FeGa in P4/mmm, no. 123; r²SCAN; density 7.99 g cm⁻³; cohesive energy of the solid 3.78 eV per atom; total DOS at the Fermi energy 0.372 per eV per atom
Ir2O3F in C2/m, no. 12; r²SCAN (remark: the magnetic order is undecided); magnetic moment 0.04 μB/atom
BiCu4O4 in P-1, no. 2; r2SCAN+rVV10; formation energy per atom -0.75 eV per atom
Li3NbTe4 in P-43m, no. 215; HSE06; calculated band gap E_g 2.11 eV
AuCrF3 in P1; r2SCAN+U (remark: the magnetic order is undecided); magnetic moment 0.05 μB/atom
ZnSnWSe5 in P3; r2SCAN+rVV10; magnetic moment 0.00 μB/atom
La2V2Ge3 in Ima2; r²SCAN; atomic volume 23.5 Å3/atom
LaMnFeCrN4 in P31, no. 144; r²SCAN; formation energy per atom -0.76 eV per atom
CsBaBi in Pnma, no. 62; r2SCAN+rVV10; bulk modulus K 17 GPa
CoSn in P6/mmm, no. 191; r²SCAN; formation energy per atom 0.05 eV per atom; vs experiment: formation enthalpy -7 kcal/mol (298 K)
CdMn3Ti2O8 in Imm2, no. 44; r2SCAN+U; decomposition energy (negative if stable) 37 meV per atom
Fe5N in P2/m, no. 10; r²SCAN; density 7.33 g cm⁻³; decomposition energy (negative if stable) 18 meV per atom; cohesive energy of the solid 4.74 eV per atom; total DOS at the Fermi energy 0.46 per eV per atom
Fr2KInCl6 in Fm-3m; HSEsol; magnetic moment 0.00 μB/atom
Sc2CrMoN4 in P1; r²SCAN; bulk modulus K 238 GPa
Cu3WO5 in Amm2, no. 38; r2SCAN+U; calculated band gap E_g 0.47 eV
MnCoSn4 in P4/mcc, no. 124; r²SCAN; density 8.17 g cm⁻³; decomposition energy (negative if stable) 126 meV per atom; cohesive energy of the solid 3.44 eV per atom; total DOS at the Fermi energy 0.40 per eV per atom
VN2O7 in P21/c, no. 14; r2SCAN+U+rVV10; formation energy per atom -0.96 eV per atom
Cu2IrMoRe2S8 in I-42m, no. 121; r²SCAN; atomic volume 16.8 Å3/atom
TiS in P-6m2, no. 187; r2SCAN+DMFT at 600 K with a fixed double counting; spectral weight on magnetic ions normalised to the total at the poorer edge of the DMFT energy gap, assigned 0 if there is no gap or a broad band sets it 0.00 %
CrGe3 in P42/mnm; r²SCAN; calculated band gap E_g 0.00 eV
NbFe2Rh3 in C2/m, no. 12; r²SCAN; formation energy per atom -0.28 eV per atom
Sc2Mo3Mn4Al3C6 in P-62m, no. 189, element: C, hole: whole; r2SCAN, with a whole hole; absorption cross-section at the first C K-edge peak with a full core hole 2.880 Mb
Si3B4 in P-1; r²SCAN; density 2.36 g cm⁻³; decomposition energy (negative if stable) 79 meV per atom; cohesive energy of the solid 5.49 eV per atom; total DOS at the Fermi energy 0.16 per eV per atom
NbV2C in Cmcm, no. 63, (041)-oriented surface; r²SCAN; work function 3.87 eV